Compound; Space group; Case; Method; Theoretical band gap [eV]
GaBP₂; P4̄m2, tetragonal; -; r2SCAN; 0.7
MgZnSe₂; P4̄m2, tetragonal; +2.25% biaxial strain in the (001) plane, other dimensions held; DD-RSH-CAM; 3.2